* selenium dioxide (SeO2) (Pmc21, #26), Ga_{Se} (site 2 of 2), 1/8 substitution: rVV10 lattice parameter a 5.279 Å, length of lattice vector b 4.745 Å, c 6.782 Å, ⟨dNN⟩ (dopant site, 3-fold coordination) 1.907 Å, volumetric strain based on volume per atom -3.578 %
* TaNb5As2P4 (P1, #1), Ti_{Ta}, 1/4 substitution: r²SCAN lattice parameter a 3.377 Å, length of lattice vector b 3.374 Å, c 17.49 Å, ⟨dNN⟩ (dopant site, 6-fold coordination) 2.539 Å, volumetric strain based on volume per atom -0.028 %